First-principles data

an O vacancy with 2 N in place of 2 O beside it near the interface of Al2O3 on GaN(0001), 0.8 Å into the amorphous Al2O3 from interface 1, the Ga face, (0001), of GaN against Al2O3 by TASK (remark: one site in one model; a metastable level in HSE06; the glass itself may hold the carrier; involves a charge at which two N have bonded as N2 or its anion; the defect moves or rebonds away from this site; includes a wider rearrangement of the stack; the same calculation in HSE06 missed its lab check) → +3/+2 CTL relative to the GaN VBM 0.56 eV, +2/+1 CTL relative to the GaN VBM 0.49 eV
Ga vacancy near the interface between HfO₂ and GaN(0001), GaN side of interface 2, the N-face (000-1) of GaN facing HfO₂, 4.2 Å in, 4 N neighbours by HSE06 (remark: one site in one model; a metastable level; the defect moves or rebonds away from this site; this method missed its lab check) → +2/+1 CTL relative to the GaN VBM 1.48 eV, depth of the (+2/+1) level below the GaN conduction band minimum 1.73 eV, (+2/+1) charge transition level above the VBM of amorphous HfO₂ 2.12 eV, depth of the (+2/+1) defect level below the conduction band edge of amorphous HfO₂ 3.43 eV, +1/0 CTL relative to the GaN VBM 1.00 eV, depth of the (+1/0) level below the GaN conduction band minimum 2.21 eV
an N vacancy with added 2 H near the interface of Al2SiO5 on GaN(0001), 1.5 Å into the GaN from interface 1, the Ga face, (0001), of GaN against Al2SiO5 by TASK (remark: one site in one model; a metastable level in HSE06; the defect moves or rebonds away from this site; includes a wider rearrangement of the stack; the same calculation in HSE06 missed its lab check) → +3/+2 CTL relative to the GaN VBM 2.08 eV
near-interface Ga dangling bond (three N neighbours) with an extra Br, SiO₂ on polar-face GaN, at a depth of 0.7 Å in GaN, measured from interface 1 between its Ga face (0001) and SiO₂ by HSE06 (remark: one site in one model; one charge is only metastable; a lower structure may be missing; the passivant doesn't stay bonded at the defect; the defect moves or rebonds away from this site; this method missed its lab check) → 0/-1 CTL relative to the GaN VBM 3.60 eV
Ga dangling bond (backed by three N) with the Ga replaced by Mg, near the interface of Si₃N₄ on the polar faces of GaN, at a depth of 0.6 Å in GaN, measured from interface 1 between its Ga face (0001) and Si₃N₄ by HISS (remark: one site in one model; a metastable level in HSE06; the defect moves or rebonds away from this site; the same calculation in HSE06 missed its lab check) → -1/-2 CTL relative to the GaN VBM 3.27 eV